{"formula": "As1 Bi2 S1", "sg": "R-3m, no. 166", "xc": "PET-OMat-S (machine-learned potential)", "average volume per atom [A^3/atom]": 26.8}
{"formula": "Mg2Hg8S2Te7Se", "sg": "Pm", "xc": "PBEsol", "theoretical energy gap [eV]": 0.00}